First-principles data

formula & case & functional & remark & interaction energy at a separation of 1 Å [eV] & interaction energy at a separation of 1.1 Å [eV] & interaction energy at a separation of 2.2 Å [eV] \\
\hline
isolated neutral Cu–La diatomic system & pair energy minus the sum of the isolated-atom energies, lowest state found & scalar-relativistic CCSD(T) & not checked against measurements & 155.0 & 95.93 & -0.911 \\